G0W0 from r2SCAN run on Al6O11Sr4Te (space group Cm, no. 8) finished: theoretical difference between the direct and fundamental G0W0 band gaps without excitonic effects = 0.41 eV
G0W0 from r2SCAN run on FHNa6Se2 (space group Fm-3m, no. 225) finished: theoretical difference between the direct and fundamental G0W0 band gaps without excitonic effects = 0.23 eV
G0W0 from r2SCAN run on AlCLi (space group F-43m, no. 216) finished: theoretical difference between the direct and fundamental G0W0 band gaps without excitonic effects = 2.72 eV
G0W0 from r2SCAN run on BF3Hg2O (space group Cm, no. 8) finished: theoretical difference between the direct and fundamental G0W0 band gaps without excitonic effects = 0.00 eV
G0W0 from r2SCAN run on CsKO (space group P4/nmm, no. 129) finished: theoretical difference between the direct and fundamental G0W0 band gaps without excitonic effects = 0.00 eV
G0W0 from r2SCAN run on Zn14As2S17 (space group Cm) finished: theoretical difference between the direct and fundamental G0W0 band gaps without excitonic effects = 0.01 eV
G0W0 from r2SCAN run on BrCl3Pb (space group C2/m, no. 12) finished: theoretical difference between the direct and fundamental G0W0 band gaps without excitonic effects = 0.15 eV
G0W0 from r2SCAN run on AgBa2NaO4 (space group I4/mmm, no. 139) finished: theoretical difference between the direct and fundamental G0W0 band gaps without excitonic effects = 0.13 eV
G0W0 from r2SCAN run on cesium tungstate (Cs2WO4) (space group Pnma, no. 62) finished: theoretical difference between the direct and fundamental G0W0 band gaps without excitonic effects = 0.00 eV
G0W0 from r2SCAN run on beta-gallium(II) sulfide finished: theoretical difference between the direct and fundamental G0W0 band gaps without excitonic effects = 0.23 eV
G0W0 from r2SCAN run on AuCsS (space group Cmcm, no. 63) finished: theoretical difference between the direct and fundamental G0W0 band gaps without excitonic effects = 0.25 eV
G0W0 from r2SCAN run on AgBa2F7 (space group C2/m, no. 12) finished: theoretical difference between the direct and fundamental G0W0 band gaps without excitonic effects = 0.00 eV
G0W0 from r2SCAN run on Cl3H20N3Si4 (space group P2, no. 3) finished: theoretical difference between the direct and fundamental G0W0 band gaps without excitonic effects = 0.00 eV
G0W0 from r2SCAN run on Li2ZrTeO6 (space group R3) finished: theoretical difference between the direct and fundamental G0W0 band gaps without excitonic effects = 0.36 eV
G0W0 from r2SCAN run on F5HLiP (space group P1, no. 1) finished: theoretical difference between the direct and fundamental G0W0 band gaps without excitonic effects = 0.02 eV
G0W0 from r2SCAN run on rubidium niobate (RbNbO3) (space group R3m, no. 160) finished: theoretical difference between the direct and fundamental G0W0 band gaps without excitonic effects = 0.84 eV
G0W0 from r2SCAN run on sodium peroxide (Na2O2) (space group P-62m, no. 189) finished: theoretical difference between the direct and fundamental G0W0 band gaps without excitonic effects = 0.46 eV
G0W0 from r2SCAN run on MgNa2S4Si (space group Pc, no. 7) finished: theoretical difference between the direct and fundamental G0W0 band gaps without excitonic effects = 0.27 eV
G0W0 from r2SCAN run on Sc2MoO6 (space group P312) finished: theoretical difference between the direct and fundamental G0W0 band gaps without excitonic effects = 0.00 eV
G0W0 from r2SCAN run on Cs2Se3 (space group Cmc21) finished: theoretical difference between the direct and fundamental G0W0 band gaps without excitonic effects = 0.06 eV
G0W0 from r2SCAN run on F5K3Pd (space group Pnma, no. 62) finished: theoretical difference between the direct and fundamental G0W0 band gaps without excitonic effects = 0.07 eV
G0W0 from r2SCAN run on cubic double perovskite AlO6SbSr2 finished: theoretical difference between the direct and fundamental G0W0 band gaps without excitonic effects = 0.00 eV
G0W0 from r2SCAN run on MoO3 (space group P63/m) finished: theoretical difference between the direct and fundamental G0W0 band gaps without excitonic effects = 0.14 eV